DFT results

[PET-OMAD-S (machine-learned potential)] Bi2S3 in R-3m: formation enthalpy = 0.1 eV per atom; vs measured: Bi2S3 (bismuthinite, Pnma): formation enthalpy -143.1 kJ/mol
[optB88-vdW] Al3Y3AgCuZn in P-6 (remark: doubtful: it includes the strain energy of another functional's geometry): formation enthalpy = -0.5 eV per atom
[PET-OMat-S (machine-learned potential)] Zr2SiC in P63/mmc: formation enthalpy = -0.8 eV per atom
[PBEsol] Ag2HgGeS2Te2 in Aem2: formation enthalpy = -0.1 eV per atom